First-principles data

1. SnS₂(0001)/Ca₂AsI(0001): r2SCAN+rVV10 work of separation 0.119 J/m², shortest distance across 3.55 Å, interface dipole 0.558 eV
2. 4H SiC(11-20) on Pmc21 AlGaN2(100) [wurtzite (11-20)], fit 2: r2SCAN+rVV10 work of separation 4.53 J/m², shortest distance across 1.78 Å, interface dipole 1.16 eV
3. WSe₂(0001)/RbLaO₂(0001): r2SCAN+rVV10 work of separation 0.246 J/m², shortest distance across 3.43 Å, interface dipole 2.22 eV
4. Pnma GeSe(100) on P63/m Si3N4(10-10): r2SCAN+rVV10 work of separation 1.41 J/m², shortest distance across 1.94 Å, interface dipole -1.23 eV
5. NaBr(100)/InAs(110): r2SCAN+rVV10 work of separation 0.309 J/m², shortest distance across 2.94 Å, interface dipole -0.705 eV
6. R-3c LaCuO3(10-14) on F-43m AlP(110): r2SCAN+rVV10 (remark: this method failed a lab check: work of separation) work of separation 3.20 J/m²
7. AlTi₄N₃(0001)/PdTe(101̄0): r2SCAN+rVV10 work of separation 3.43 J/m², shortest distance across 2.64 Å, contact potential -0.0556 eV
8. NaF(100)/SrZnO₂(101): r2SCAN+rVV10 work of separation 0.926 J/m², shortest distance across 2.01 Å, interface dipole -0.112 eV
9. Pr₂O₂Te(101)/Ge(111): r2SCAN+rVV10 work of separation 0.597 J/m², shortest distance across 3.19 Å, interface dipole -1.72 eV
10. Ta₂Ni(101)/Li₃N(112̄0): r2SCAN+rVV10 (remark: this method failed a lab check: work of separation) work of separation 3.08 J/m²
11. CrO₂(100)/AlB2-type YSi₂(101̄0): r2SCAN+rVV10 work of separation 3.05 J/m², shortest distance across 1.68 Å, contact potential 1.91 eV
12. ZnGeN₂(100)/AlInN₂(010) [wurtzite (10-10)]: r2SCAN+rVV10 work of separation 3.60 J/m², shortest distance across 1.91 Å, interface dipole 0.682 eV
13. bilayer ScTe3: r2SCAN+rVV10 (remark: this method failed a lab check: work of separation) work of separation 0.389 J/m²
14. LiBr(100)/Cu₂ZnGeS₄(001): r2SCAN+rVV10 work of separation 0.462 J/m², shortest distance across 2.76 Å, interface dipole -0.419 eV
15. Fm-3m KF(100) on I4/mcm Ba3SiO5(001): r2SCAN+rVV10 work of separation 0.508 J/m², shortest distance across 2.64 Å, interface dipole 0.648 eV
16. Fm-3m Li2Te(111) on Fm-3m Mg2Ge(111): r2SCAN+rVV10 work of separation 0.961 J/m², shortest distance across 2.66 Å, interface dipole -0.728 eV
17. NaF(100)/CsPbF₃(100): r2SCAN+rVV10 work of separation 0.303 J/m², shortest distance across 2.33 Å, interface dipole 0.480 eV
18. hexagonal GaN(101̄0)/SrMg₂N₂(0001): r2SCAN+rVV10 work of separation 1.59 J/m², shortest distance across 1.97 Å, interface dipole 1.76 eV
19. Cmce Ba5Sb4(100) on Fm-3m KCl(100), fit 2: r2SCAN+rVV10 work of separation 0.297 J/m², shortest distance across 3.08 Å, interface dipole 2.11 eV
20. Au(100)/MgO(100): r2SCAN+rVV10 (remark: this method failed a lab check: work of separation) work of separation 0.984 J/m²
21. Na₂Se(110)/SnSe(100) [Pnma], lattice match 2: r2SCAN+rVV10 work of separation 0.483 J/m², shortest distance across 2.90 Å, interface dipole -0.734 eV
22. VB(010)/RuAl(100): r2SCAN+rVV10 work of separation 8.95 J/m², shortest distance across 2.27 Å, contact potential -0.251 eV
23. RuO₂(100)/Na(100), lattice match 3: r2SCAN+rVV10 work of separation 2.35 J/m², shortest distance across 2.16 Å, contact potential 3.25 eV
24. Mo₃B₂(201)/BAs(110): r2SCAN+rVV10 (remark: this method failed a lab check: work of separation) work of separation 2.52 J/m²
25. P41212 SiO2(100) on P21/c HfO2(10-1): r2SCAN+rVV10 work of separation 3.22 J/m², shortest distance across 1.63 Å, interface dipole 5.35 eV
26. Pt₂Si(101)/tetragonal ZrO₂(001): r2SCAN+rVV10 (remark: this method failed a lab check: work of separation) work of separation 0.843 J/m²
27. Ti₆O(0001)/InF₃(0001): r2SCAN+rVV10 (remark: this method failed a lab check: work of separation) work of separation 5.32 J/m²
28. R-3c Al2O3(0001) on P-3m1 CaZn2P2(0001): r2SCAN+rVV10 work of separation 1.21 J/m², shortest distance across 2.03 Å, interface dipole -0.745 eV
29. HfMo₂(100)/SrO(100): r2SCAN+rVV10 (remark: this method failed a lab check: work of separation) work of separation 2.18 J/m²
30. Sb(0001) on ZnO(10−10) (wurtzite structure): r2SCAN+rVV10 (remark: this method failed a lab check: a work of adhesion's change between two substrates) work of separation 0.570 J/m², work of adhesion (at most twice the metal's surface energy) 0.575 J/m², contact angle 24.2 degrees
31. P-6m2 WC(10-10) on Fm-3m Li3Sb(100): r2SCAN+rVV10 (remark: this method failed a lab check: work of separation) work of separation 1.73 J/m²
32. Fm-3m SrF2(111) on P63/mmc MoTe2(0001): r2SCAN+rVV10 work of separation 0.255 J/m², shortest distance across 3.16 Å, interface dipole -0.159 eV